At the ωB97M-V//ωB97X-D3(BJ) level, the gas-phase abstraction Rh(EtCp)(CO)2 + H → Rh(cyclo[C(CH2CH2)CHCHCHCH])(CO)2 + H2 shows an Eckart tunneling correction factor for the highest transition state at 100 °C of 3.8, an Eckart tunneling correction factor for the highest transition state at 200 °C of 2.2, an Eckart tunneling correction factor for the highest transition state at 300 °C of 1.7 and an Eckart tunneling correction factor for the highest transition state at 400 °C of 1.5.

According to ωB97M-V//ωB97X-D3(BJ), the gas-phase reaction between Pt(CH3)2(CO)2 and SiF2 yielding the insertion product Pt(SiF2CH3)(CH3)(CO)2 has an Eckart tunneling correction factor for the highest transition state at 100 °C of 1.1, an Eckart tunneling correction factor for the highest transition state at 200 °C of 1, an Eckart tunneling correction factor for the highest transition state at 300 °C of 1 and an Eckart tunneling correction factor for the highest transition state at 400 °C of 1.

According to ωB97M-V//ωB97X-D3(BJ), the gas-phase addition Mo((CH3)3CN)2Cl2 + HI → Mo((CH3)3CNH)((CH3)3CN)Cl2I has an Eckart tunneling correction factor for the highest transition state at 100 °C of 1.4, an Eckart tunneling correction factor for the highest transition state at 200 °C of 1.2, an Eckart tunneling correction factor for the highest transition state at 300 °C of 1.2 and an Eckart tunneling correction factor for the highest transition state at 400 °C of 1.1.

According to ωB97M-V//ωB97X-D3(BJ), the gas-phase oxygen transfer Ir(hfac)(CO) + N2O → IrO(hfac)(CO) + N2 (hfac: hexafluoroacetylacetonate) has an Eckart tunneling coefficient of the highest-lying TS along the singlet reaction path at 100 °C of 1, an Eckart tunneling coefficient of the highest-lying TS along the singlet reaction path at 200 °C of 1, an Eckart tunneling coefficient of the highest-lying TS along the singlet reaction path at 300 °C of 1 and an Eckart tunneling coefficient of the highest-lying TS along the singlet reaction path at 400 °C of 1.